compound & symmetry & theory & result \\
\hline
AgBiF4 & I41/amd & DFT (r2SCAN) & me* (∥ ab) 0.87 m_e; conduction-band effective mass along c 13 m_e \\
monoclinic C6H8N2O2 & P2_1/c, No. 14 & r2SCAN+rVV10 & conduction-band effective mass at 3° from the normal to the (001) plane 2.4 m_e; me*[010] 3.6 m_e; conduction-band effective mass at 3° from the a axis 7.3 m_e \\
Rb2CdZn2Se4 & C2/m & r2SCAN+rVV10 & me*[010] 0.20 m_e; effective mass mn* for electrons 22° away from the c axis 0.21 m_e; me* (12° from [101]) 0.23 m_e \\
monoclinic C16H13ClOS & Cc, No. 9 & r2SCAN+rVV10 & conduction-band effective mass along c 4.0 m_e; me*[010] 4.3 m_e \\
monoclinic C8H6F8N4O8 & P2_1/c, No. 14 & r2SCAN+rVV10 & me* (4° from [101]) 2.7 m_e; me* (18° from [10−1]) 18 m_e \\
MgV2O4 & P1 & r2SCAN+U & effective electron mass along a direction 5° from [010] 2.0 m_e; electron effective mass m* along a direction tilted 5° from the reciprocal axis a* 7.1 m_e \\
triclinic ferric bromide & P1, No. 1 & r2SCAN+U+rVV10 & electron effective mass along the a axis 3.0 m_e \\
RaSb2F12 & C2 & r2SCAN+rVV10 & me*[010] 0.87 m_e; effective mass of electrons in the plane perpendicular to that direction 0.82 m_e \\
MgVSi2O6 & C2/c & r2SCAN+U & me* (17° from [101]) 0.50 m_e; effective mass of electrons in the plane perpendicular to that direction 0.47 m_e \\
triclinic C10H11NTe & P-1, No. 2 & r2SCAN+rVV10 & effective mass mn* for electrons 23° away from the c axis 2.5 m_e; me* (24° from [1−11]) 4.8 m_e; me* (24° from [11−1]) 6.1 m_e \\
monoclinic KNa2Ag2Br5 & C2/m, No. 12 & r2SCAN+rVV10 & me*[010] 0.30 m_e; effective mass mn* for electrons 9° away from the c axis 0.32 m_e; electron effective mass m* along a direction tilted 9° from the reciprocal axis a* 0.34 m_e \\
orthorhombic Ba2ZnSb2 & Cmc2_1, No. 36 & r2SCAN+rVV10 & electron effective mass along the a axis 0.22 m_e; conduction-band effective mass along c 0.40 m_e; me*[010] 0.54 m_e \\
orthorhombic MnSnOCl2 & Cmcm, No. 63 & r2SCAN+U+rVV10 & electron effective mass along the a axis 0.40 m_e; conduction-band effective mass along c 0.92 m_e; me*[010] 2.3 m_e \\
tetragonal RaZn2As2 & I4/mmm, No. 139 & DFT (r2SCAN) & me* (∥ ab) 0.18 m_e; conduction-band effective mass along c 1.1 m_e \\
Tl3CuZn2F9 & C2/m & DFT (r2SCAN) & me*[010] 1.5 m_e; conduction-band effective mass along c 4.0 m_e \\
sibirskite (CaBO2(OH)) & - & DFT (r2SCAN) & me* (20° from [10−1]) 0.43 m_e; me* (24° from [101]) 0.58 m_e; me*[010] 0.62 m_e \\